compound	symmetry	system	theory	share of the mode's kinetic energy (on the defect's F)	share of the mode's kinetic energy (on a Si 1.58 Å from the defect's F)	angle of the motion from the c axis (for the defect's F) [degrees]
α-quartz silica	P3221	B_Si–F_O center, charge 0, C1 symmetry, local vibrational mode: the 4th highest of 5, mainly a stretch of Si-F, in a phonon gap	DFT (r2SCAN)	0.48	0.44	70